| Crystal | Symmetry | Theory | Strongest infrared line [cm-1] | Strongest infrared line's intensity [km/mol] | Total infrared intensity [km/mol] | Highest polar longitudinal frequency [cm-1] |
|---|---|---|---|---|---|---|
| CaTaAsO6 | P-31c | DFT (r2SCAN) | 480 | 3081 | 7854 | 736 |
| Sr4SnS5 | I4 | r2SCAN+rVV10 and r2SCAN | 152 | 1427 | 4227 | 290 |
| Cs3PtH5 | P4/mbm | DFT (r2SCAN) | 1647 | 2899 | 9193 | 1712 |
| nowackiite (Cu6Zn3As4S12) | - | DFT (r2SCAN) | 253 | 1580 | 4928 | 382 |
| Y4MgMn3O12 | P-1 | r2SCAN+U and HSE06 | 449 | 2287 | 17888 | 718 |
| FeMoO4Cl | P4/nmm | r2SCAN+U and HSE06 | 814 | 5076 | 7857 | 993 |
| Ba3S4I2 | C2/c | r2SCAN+rVV10 and r2SCAN | 172 | 268 | 1206 | 215 |
| Mg2Ga2Te5 | P-3m1 | r2SCAN+rVV10 and r2SCAN | 204 | 1232 | 2399 | 264 |